First-principles data

compound, symmetry, method, bulk modulus K [GPa]
Cs3KIn6, I-4m2, PBEsol, 18
VGeO4, I41md, PBEsol, 238
LaScHfPt2, I-4m2, PBEsol, 118
SrAuCuSi2, I-4m2, PET-OMAD-S (machine-learned potential), 91
Ta5Nb3Si6, Amm2, SevenNet-l3i5 (machine-learned potential), 183
Y3LuNi16Cd4, P-43m, MACE-MPA-0 (machine-learned potential), 127
Mo2WMn6Si3, C2/m, r2SCAN, 281
Ca2Pb2Te3S, I4/mmm, PBEsol, 46
Co4Pd4PtNi4, I4/m, EAM (force field), 178
BaMg5Al2, Immm, PET-MAD-S 1.6 (machine-learned potential), 35
W2Cu3Pt9Ni2, Fmm2, EAM (force field), 213
Fe5PtPdNi3, Amm2, EAM (force field), 149
Ga4AlP4Sb, Cm, PBEsol, 76
La3Au2, Fmmm, HSE06, 37
Ti2MnPd3Cd2, Fmmm, PET-OMat-S (machine-learned potential), 88
AgIn2AsSe2, I-4m2, PBEsol, 54
YScSe2, Cm, MACE-MPA-0 (machine-learned potential), 81
Ti2TaNbCo4Al4, Cm, PET-OMat-S (machine-learned potential), 152
Ga2Al2BAs5, R3m, PET-OMat-S (machine-learned potential), 70
Zr2InAl, I-4m2, PET-OMat-S (machine-learned potential), 92
FePd8CuNi, Cm, EAM (force field), 185
Ti6Ga2O, Fm-3m, PBEsol, 148
In3PAsSb, Pm, PET-MAD-S 1.6+D3(BJ) (machine-learned potential), 55
In3Al3P2As4, C222, PBEsol, 68